DFT results

Formula	Space group	System	Functional	Remark	Upper limit of the stable charge-state range [e]	Minimum stable charge q_min [e]
B-Nb2O5	C2/c	Au_{i}	r2SCAN with HSE06 band edges	a further charge may be stable; a lower state may be missing	5	1
BiSbTe3	P2/m	Zn_{Sb}, ordered phase of the alloy	DFT-HSE06	this method missed its lab check	0.00	-1